We ran r2SCAN-D4//ωB97X-D3(BJ) on the gas-phase dissociative ionization e⁻ + Pt(MeCp)Me2 → Pt(MeCp)Me + CH3⁺ + 2 e⁻ (remark: not checked against measurements; a ground state's spin is unsure) and found that its thermochemical threshold at 0 K is 12.61 eV.

We ran HSE06 on a Ge atom (bonded to 2 Si at 2.43 to 2.45 Å and 1 Ge at 2.50 Å; 1.8 Å from the defect's centre; 5.9 Å into the Si0.75Ge0.25 from the interface) at a Si vacancy (charge -2; 4.8 Å into the Si0.75Ge0.25 from the interface) in a stack of SiO2 on (001)-oriented Si0.75Ge0.25 strained to match the silicon lattice (remark: one small model of the interface; the alloy is an ordered stand-in) and found that its ground-state intrinsic atomic orbital (IAO) charge on the germanium atom is -0.23 e.